Calculated properties

[mBEEF] zirconium tantalum niobium silicide ZrTa₂NbSi₂ in Cm, No. 8: density of states within about 0.2 eV of the Fermi level = 0.603 states/eV per atom
[LDA] strontium digallide (SrGa₂) in I4₁/amd, No. 141: density of states within about 0.2 eV of the Fermi level = 0.603 states/eV per atom
[LDA] MgZn₅ intermetallic in R32, No. 155: density of states within about 0.2 eV of the Fermi level = 0.238 states/eV per atom
[r2SCAN] AlSiP in Cm, No. 8: volume = 21 Å³ per atom
[PBEsol] Ba2CoIr3As4 in C222 (remark: doubtful: it relaxed to a cell whose proportions differ from the given one's by over 8%): formation energy = -0.6 eV per atom
[MACE-MPA-0 (machine-learned potential)] Rb2Ga2SiGe in P-6m2, +1% biaxial strain in the (0001) plane (remark: without LO-TO splitting): highest zone-center phonon = 274 cm⁻¹
[PBEsol] Pd₅SiAs in P4/mmm, No. 123: formation energy = -0.4 eV per atom
[PET-OMAD-S (machine-learned potential)] Al₂B₃P₅ in Imm2, No. 44: formation energy = -0.3 eV per atom